First-principles data

formula, system, functional, remark, isotropic ¹¹B hyperfine coupling a [MHz], axial ¹¹B hyperfine coupling b (A∥ = a + 2b) [MHz]
c-BN, "B_{i} defect, charge +2, spin 1/2, about C3v symmetry, nucleus: B with 4 N at 1.47 to 1.71 Å and 1 B at 1.72 Å, 1.72 Å from the atom with the most spin, mean of 3 alike", r2SCAN on HSE06 geometries, this charge is never the stable one; in a test radical the isotropic part was over 25% off the all-electron value, -6.88, 3.90